Calculated properties

amorphous multicomponent oxide with In, Ga and Zn cations in a mole ratio of 3:2:1, In atom (bonded to 6 O at 2.11 to 2.29 Å), defect-free, quenched sample 3 | LAK on r2SCAN geometries (remark: such values missed their lab check, which had only other elements; a learned potential made the glass; the sign means little, as η is near 1) | quadrupole coupling constant C_Q of ¹¹⁵In -136 MHz
amorphous indium gallium oxide with an atomic In:Ga ratio of 2:1, In atom (bonded to 6 O; 3.43 Å from the defect) at an O vacancy (charge +2; the missing O was bonded to 3 In; nearest metals In at 2.2 Å, In at 2.3 Å, In at 2.5 Å, In at 3.4 Å and In at 3.4 Å) | LAK on r2SCAN geometries (remark: such values missed their lab check, which had only other elements; a learned potential made the glass) | quadrupole coupling constant C_Q of ¹¹⁵In -229 MHz
amorphous multicomponent oxide with In, Ga and Zn cations in a mole ratio of 10:1:1, In atom (bonded to 5 O; 3.30 Å from the defect) at interstitial H (charge +1; as a hydroxyl; nearest metals In at 2.8 Å, In at 2.9 Å, In at 2.9 Å, In at 3.0 Å and In at 3.0 Å) | HSE06 on r2SCAN geometries (remark: such values missed their lab check, which had only other elements; a learned potential made the glass; includes a lasting rearrangement of the glass) | quadrupole coupling constant C_Q of ¹¹⁵In 223 MHz
amorphous indium zinc oxide with an atomic In:Zn ratio of 2:1, In atom (bonded to 5 O; 3.73 Å from the defect) at an O vacancy holding one H (charge -1; as H on metal; the missing O was bonded to 3 In; nearest metals In at 1.8 Å, In at 2.1 Å, In at 2.7 Å, In at 3.5 Å and In at 3.6 Å) | HSE06 on r2SCAN geometries (remark: such values missed their lab check, which had only other elements; a learned potential made the glass; it may ionize in a larger cell; metals trap two of the electrons, and in HSE06 such forms are almost never as stable as charge +1) | quadrupole coupling constant C_Q of ¹¹⁵In -206 MHz
amorphous In-Ga oxide (In:Ga = 1:2), In atom (bonded to 6 O; 3.08 Å from the defect) at interstitial H (charge -1; as a hydroxyl; nearest metals Ga at 2.4 Å, Ga at 2.4 Å, Ga at 2.5 Å, In at 2.6 Å and Ga at 3.1 Å) | HSE06 on r2SCAN geometries (remark: such values missed their lab check, which had only other elements; a learned potential made the glass; metals trap two of the electrons, and in HSE06 such forms are almost never as stable as charge +1; includes a lasting rearrangement of the glass; the sign means little, as η is near 1) | quadrupole coupling constant C_Q of ¹¹⁵In 245 MHz
amorphous multicomponent oxide with In, Ga and Zn cations in a mole ratio of 2:3:1, In atom (bonded to 5 O at 2.05 to 2.41 Å), defect-free, quenched sample 4 | r2SCAN with semicore states (remark: such values missed their lab check, which had only other elements; a learned potential made the glass; the sign means little, as η is near 1) | quadrupole coupling constant C_Q of ¹¹⁵In 276 MHz
amorphous multicomponent oxide with In, Ga and Zn cations in a mole ratio of 3:1:1, In atom (bonded to 6 O; 3.57 Å from the defect) at an O vacancy (charge +2; the missing O was bonded to 1 In and 2 Ga; nearest metals Ga at 2.1 Å, Ga at 2.2 Å, In at 2.8 Å, In at 3.4 Å and In at 3.5 Å) | HSE06 on r2SCAN geometries (remark: such values missed their lab check, which had only other elements; a learned potential made the glass; the sign means little, as η is near 1) | quadrupole coupling constant C_Q of ¹¹⁵In 180 MHz
amorphous-phase In2O3, In atom (bonded to 5 O at 2.08 to 2.16 Å), defect-free, quenched sample 7 | r2SCAN with semicore states (remark: such values missed their lab check, which had only other elements; a learned potential made the glass) | quadrupole coupling constant C_Q of ¹¹⁵In 189 MHz